First-principles data

Formula & Space group & Case & Theory & Remark & Result \\
\hline
HfAl$_{2}$O$_{5}$ with an amorphous structure & - & reaction Al-O + HCl → Al-Cl + H-O of one molecule with one Al-O bond, for one representative 1.85 Å Al–O bond, attacked Al coordinated by 4 O, leaving O by 3 Al, at 119° and 121° to the breaking bond & PBE0-D3(BJ) on r2SCAN+rVV10 geometries & the same calculation in r2SCAN+rVV10 missed its lab check on reaction energies; a learned potential made the glass; other bonds change too; the search is unsure in glasses with a metal; the molecule falls apart with no barrier; includes a lasting rearrangement of the glass & reaction energy (from the free gas and the empty glass, negative if favourable) 1.42 eV \\
pristine bixbyite In$_{2}$O$_{3}$(111) surface & - & ligand transfer O* + CF4 → O-CF3* + F*, which hands F to a top In atom (originally bonded to 5 O), A = 1.78 nm² per surface cell & r2SCAN+rVV10 & - & zero-point correction to the activation barrier (from the adsorbed state) -0.04 eV; zero-point correction to the transition-state energy (relative to the separated reactants) -0.03 eV; zero-point correction to the adsorption energy before reaction 0.01 eV \\
Ru & #194 & ordered substitutional alloy with Sc occupying 1/16 of the Ru sites, Ru$_{15}$Sc (P$\bar{6}$m2), uncharged cell & GGA-PBEsol & - & mean lattice constant a (of the host's cell) 2.704 Å; mean lattice constant c (of the host's cell) 4.297 Å \\
RhCl3 + GeH4 → RhHCl2 + GeH3Cl ligand-exchange transition state in the gas phase & - & singlet pathway, elementary step 1 of 2 & ωB97X-D3(BJ) & - & Ge-Cl distance (bond that the reaction forms) 2.95 Å; Ge-Cl Mayer bond order (bond that the reaction forms) 0.09 \\
Ge (Fd-3m) substitutionally doped with 1.4×10²¹ cm⁻³ V (3.12 at.%) & - & periodic charge-neutral doping, pristine r2SCAN lattice constants, SOC not included, using the L-valley conduction band edge & TASK on r2SCAN geometries & not checked against measurements; the valence band edge is ill-defined & shift on doping of the lowest level into which the valence band edge splits (majority spin) -0.364 eV; spectral weight of the lowest level into which the valence band edge splits (majority spin) 70 %; shift on doping of the second-lowest level into which the valence band edge splits (majority spin) 1.464 eV; spectral weight of the second-lowest level into which the valence band edge splits (majority spin) 19 %; shift on doping of the third-lowest level into which the valence band edge splits (majority spin) 1.787 eV; spectral weight of the third-lowest level into which the valence band edge splits (majority spin) 8 % \\
diamond-cubic Ge & #227 & sulfur-nitrogen pair (S$_{\mathrm{Ge}}$–N$_{\mathrm{Ge}}$), ground-state structure at each charge state q & HSE06 & - & change in formation energy at a hydrostatic volume change of -1.5% (charge +1, Fermi level at the valence band top) -136 meV; change in formation energy at a hydrostatic volume change of +1.5% (charge +1, Fermi level at the valence band top) 127 meV; change in formation energy at -2% biaxial strain in the (001) plane in the most favourable orientation (charge +1, Fermi level at the valence band top) -168 meV; change in formation energy at +2% biaxial strain in the (001) plane in the most favourable orientation (charge +1, Fermi level at the valence band top) 370 meV; change in formation energy at -1% strain under uniaxial stress along [110] in the most favourable orientation (charge +1, Fermi level at the valence band top) -72 meV; change in formation energy at +1% strain under uniaxial stress along [110] in the most favourable orientation (charge +1, Fermi level at the valence band top) 16 meV \\
gaseous SiH2FBr & - & name: bromofluorosilane & G0W0@ωB97X-D3(BJ)//ωB97X-D3(BJ) & - & binding energy of occupied level 1 (counted from the highest, with levels of like energy grouped) 11.3 eV; binding energy of occupied level 2 (counted from the highest, with levels of like energy grouped) 11.6 eV; binding energy of occupied level 3 (counted from the highest, with levels of like energy grouped) 13.1 eV; binding energy of occupied level 4 (counted from the highest, with levels of like energy grouped) 13.6 eV; binding energy of occupied level 5 (counted from the highest, with levels of like energy grouped) 16.5 eV; binding energy of occupied level 6 (counted from the highest, with levels of like energy grouped) 16.6 eV \\
the reaction Cu(hfac)(vtms)* → Cu(vtms)* + hfac* on Al-terminated θ-CuAl2(001) precovered with 13.7 H per nm² & - & 1.83 nm² cell, hfac: hexafluoroacetylacetonate, vtms: vinyltrimethylsilane, SiC5H12 & RPBE//rev-vdW-DF2 & the surface itself rearranges; the layer rearranges into a higher form than its reference, and a lower one may exist; may include a further rebuilding of the surface; the top lies below the separated reactants or products & energy of the transition state relative to the gas-phase reactant -0.12 eV \\
amorphous Ga-Zn oxide (Ga:Zn = 1:2) & - & Zn atom (neighbours O at 1.91, 1.95, 1.96 and 2.13 Å; nearest metal Zn at 2.82 Å; 4.65 Å from the defect) at an O vacancy (charge +1; the missing O was bonded to 1 Ga and 2 Zn; nearest metals Ga at 1.6 Å, Zn at 1.9 Å, Zn at 2.1 Å, Ga at 2.9 Å and Zn at 3.4 Å) & LAK on r2SCAN geometries & a learned potential made the glass; this form is never the stable one in HSE06 & net s spin on the atom (in its PAW sphere) 0.002 electrons; net p spin on the atom (in its PAW sphere) 0.002 electrons; net d spin on the atom (in its PAW sphere) 0.001 electrons \\
a 4-layer stack of GaSe in AbbA BccB CbbC AccA stacking & - & sites lettered from the bottom, anions in capitals & rev-vdW-DF2 with spin-orbit coupling & not checked against measurements & mean electrostatic potential at layer 2's atoms minus layer 1's (from the bottom) -13.3 mV; mean electrostatic potential at layer 3's atoms minus layer 2's (from the bottom) 0.0 mV; mean electrostatic potential at layer 4's atoms minus layer 3's (from the bottom) 13.3 mV \\
N-for-O substitution in amorphous Ga-Zn oxide with 5 Ga to every 1 Zn & - & 3-fold O site, pre-defect distances 1.81/1.92 Å to Ga and 2.02 Å to Zn & r²SCAN & a learned potential made the glass; not checked against measurements, and a related check on crystals missed; a single hole may be bound too weakly; one site in one model & transition level below conduction band (+1/0) 1.43 eV; transition level below conduction band (0/-1) 1.06 eV; transition level above valence band (+1/0) 0.81 eV; transition level above valence band (0/-1) 1.18 eV \\
heavily Be-doped GaAlAs$_{2}$ (P-4m2) with 3.12% substitution on the Al sublattice (3.4×10²⁰ cm⁻³) & - & chemically ordered alloy, periodic neutral impurities, r2SCAN lattice of the undoped host, spin-orbit coupling neglected & LAK on r2SCAN geometries & not checked against measurements & band velocity relative to the undoped band's (corrected for the array's band folding, at the Fermi surface) 0.99; spectral weight kept by the unfolded band (at the Fermi surface) 97 %; share of the band on Be (at the Fermi surface) 0.6 %; share of the band on the replaced atom before doping (at the Fermi surface) 0.3 % \\
the aqueous cleavage of the Si-C bond of Si(OH)2F-CH3 (a cluster model of a low-k organosilicate) by NH2O⁻ & - & 3 further explicit waters, etchant at 1 mol/L, associative path & r2SCAN-D4/SMD//B3LYP-D4 & this method missed its lab check; B3LYP-D4 and ωB97M-V disagree, so the saddle may be misplaced & Gibbs energy barrier at 25 °C (largest rise from the reactants or any minimum reached first) 138.5 kJ/mol; log10 of the Eyring rate per bond in s⁻¹ (25 °C, 1 mol/L of etchant) -11.5 \\
amorphous ternary oxide containing indium and gallium in a mole ratio of 1 to 2 & - & O atom (neighbours Ga at 1.77 Å (which has 4 O), In at 2.01 Å (5 O)), defect-free, melt-quenched sample 4, broadened by 1 eV, energy scale aligned to the experimental peak of ZnO & r2SCAN with a full core hole & not checked against measurements; a learned potential made the glass & peak cross-section of the O K-edge absorption (1st of 3 peaks) 0.75 Mb; peak cross-section of the O K-edge absorption (2nd of 3 peaks) 0.83 Mb; peak cross-section of the O K-edge absorption (3rd of 3 peaks) 0.48 Mb \\
reaction 2 NiCp(NO)(g) + 15/2 Al(CH3)2Cl(g) → Ni2Al3(s) + 2 AlCp(g) + 5/2 AlCl3(g) + 2 CO(g) + 3 H2(g) + N2(g) + 13 CH3(g) & - & - & ωB97M-V with measured sublimation enthalpies and rev-vdW-DF2's formation energy of the solid & this method missed its lab check & reaction enthalpy at 298 K 17.76 eV \\
OH-terminated m-HfO$_{2}$($\bar{1}$11) (terminal OH: 2.3 nm⁻², bridging OH: 2.3 nm⁻²) & - & C atom (bonded to 3 H and Si) of intact adsorbed SiMeCl3, at a coverage of 0.76/nm² & r2SCAN ΔSCF on r2SCAN+rVV10 geometries & not checked against measurements; at best metastable, as a reacted form is lower & core-level C 1s binding-energy shift (relative to C bonded to 3 H and Si in gaseous SiMeCl3) -1.37 eV; initial-state part of the C 1s shift (relative to C bonded to 3 H and Si in gaseous SiMeCl3) -0.36 eV; final-state (screening) part of the C 1s shift (relative to C bonded to 3 H and Si in gaseous SiMeCl3) -1.01 eV \\
anatase (TiO$_{2}$) & - & titanium-site palladium (Pd$_{\mathrm{Ti}}$) & HSE06 & this charge state isn't settled & distance from the Pd atom to its nearest neighbour, O (charge -2) 1.94 Å; displacement of the Pd atom from the lattice site (charge -2) 0.72 Å; distance from the Pd atom to its nearest neighbour, O (charge -3) 2.05 Å; displacement of the Pd atom from the lattice site (charge -3) 0.38 Å \\
Ti(0001) with 7.6 F per nm² on its terrace & - & etch step *TiF3 + *F → TiF4(g) (the Ti is an adatom, and takes F from the terrace), 1.19 nm² cell & transition-state theory on RPBE//r2SCAN+rVV10 & not checked against measurements; a higher saddle may lie on the way; its electronic state is in doubt; r2SCAN+rVV10's magnetism here may be an artefact; the products lie above the transition state & log10 of the rate constant of crossing the barrier in s⁻¹ (25 °C) -2.3; log10 of the rate constant of crossing the barrier in s⁻¹ (250 °C) 4.2; log10 of the rate constant of crossing the barrier in s⁻¹ (600 °C) 7.7 \\
substitutionally O-doped InAlP$_{2}$ (P-4m2, 1.56% of P sites, 3.4×10²⁰ cm⁻³) & - & chemically ordered alloy, periodic neutral impurities, r2SCAN lattice of the undoped host, spin-orbit coupling neglected & r²SCAN & not checked against measurements & calculated mean energy of the minority-spin impurity band in the gap (above the valence band edge) 1.08 eV; calculated bottom of the minority-spin impurity band in the gap (above the valence band edge) 0.85 eV; calculated top of the minority-spin impurity band in the gap (above the valence band edge) 1.16 eV; filling of the minority-spin impurity band in the gap 0.0 %; share on O of the minority-spin impurity band in the gap 11 %; share on O's neighbors of the minority-spin impurity band in the gap 44 % \\
MFM capacitor at V = 0 (film: Pca21 ZrO$_{2}$ (001), both electrodes: TiN (111) with Ti termination) & - & 8 cation planes thick, rock-salt TiN strained to fit the film, abrupt single-domain model, polarization counted from cubic fluorite, with 1/2 O added and 1/2 H added for each outermost cation at its top interface, polarized away from the top interface & PBEsol with a finer k-mesh on r2SCAN+rVV10 geometries & not checked against measurements; includes any change in the interface's reconstruction & energy change from the stoichiometric interface (relative to O2 and H2 at 0 K, uncorrected) -5.53 eV per OH added \\
β-Ga$_{2}$O$_{3}$ & #12 & oxygen-site tellurium (Te$_{\mathrm{O}}$), charge +1, spin 1/2, on the O site with 3 Ga at a mean 1.91 Å, about Cs symmetry, nucleus: Te with 4 Ga at 2.51 to 3.11 Å and 2 O at 2.74 Å, part of the defect and with the most spin & r2SCAN on HSE06 geometries & this charge is never the stable one; the isotropic part lacks core polarization; in a test radical the isotropic part was over 25% off the all-electron value & isotropic ¹²⁵Te hyperfine coupling a -319 MHz; axial ¹²⁵Te hyperfine coupling b (A∥ = a + 2b) -786 MHz \\
the reaction MoBr4* + SiH3* → MoBr3* + SiH3Br* on Si-terminated hexagonal MoSi2(10-11) & - & - & rev-vdW-DF2 & this method puts whole depositions too far uphill; the surface itself rearranges & reaction energy (each species adsorbed separately) 0.57 eV \\
sapphire (Al$_{2}$O$_{3}$) & - & oxygen-site arsenic (As$_{\mathrm{O}}$), spin-polarized, total moment 0 μB at charge state +3 and 1 μB at charge state +2, not the lowest-energy structure but a metastable one at charge state +2 & HISS & it has rearranged away from the named sites; one charge is never the lowest (negative U); such barriers missed their lab check, and real ones can be far lower & Marcus capture barrier (electron capture at charge +3) 0.63 eV; classical capture barrier from the configuration-coordinate curves (hole capture at charge +2) 1.37 eV; Marcus capture barrier (hole capture at charge +2) 1.24 eV \\
B-Ta2O5 & C2/c & interstitial Co & HSE06 & a lower state may be missing; this method missed its lab check on levels & emission width at 300 K (hole capture at charge +1) 0.68 eV \\